Calculated properties

trigonal Te (space group P3121), interstitial P by DD-RSH-CAM → nearest-neighbor P-Te distance (charge state +1) 2.45 Å, nearest-neighbor P-Te distance (charge state -1) 2.43 Å
alpha-TeO2 (space group P4_12_12), P_O defect by DFT-r2SCAN (remark: this charge state isn't settled) → nearest-neighbor P-Te distance (charge state -1) 2.40 Å, phosphorus displacement from the lattice site in the -1 charge state 0.56 Å